Computed values

the cadmium hafnium fluoride CdHfF6 [R-3, #148] was studied in HSE06 hybrid DFT, where its calculated band gap equals 8.1 eV.
Within DFT-LDA, Re2SSeTe2 [P3m1, #156] (on the lattice of W2SSeTe2) is found to have a calculated band gap of 0.0 eV.
Within HSE06 hybrid DFT, NbPt7 intermetallic [Fm-3m, #225] is found to have a calculated band gap of 0.0 eV.
Within HSE06 hybrid DFT, Rb2Si2Se5 [C2/c, #15] is found to have a calculated band gap of 3.5 eV.
Within DFT (PBEsol), Pt2Pd3Si4 [P3m1] (on the lattice of Pt2Ni3Si4) is found to have a calculated band gap of 0.0 eV.
the palladium germanide Pd2Ge [P63/mmc, #194] was studied in WC, where its calculated band gap equals 0.0 eV.
Within DFT-LDA, the tin lead oxide Sn3PbO8 [Pm, #6] (+2% biaxial strain in the (001) plane, other dimensions held) is found to have a calculated band gap of 0.2 eV.
the cadmium aluminum oxide CdAl2O4 [P21/m, #11] (+2% biaxial strain in the (001) plane) was studied in HSE06 hybrid DFT, where its calculated band gap equals 4.2 eV.
Within r2SCAN meta-GGA, the lithium zinc oxide Li10Zn4O9 [P42/nmc, #137] (+0.5% biaxial strain in the (001) plane) is found to have a calculated band gap of 2.9 eV.
the thallium scandium fluoride TlScF6 [R-3, #148] was studied in TASK, where its calculated band gap equals 5.6 eV.
Within HSE06 hybrid DFT, Ga5BN5P [Cm, #8] is found to have a calculated band gap of 0.8 eV.
Within HSE06 hybrid DFT, the nickel aluminum sulfide NiAl2S4 [C2/m, #12] (remark: not the ground state; doubtful) is found to have a calculated band gap of 0.0 eV.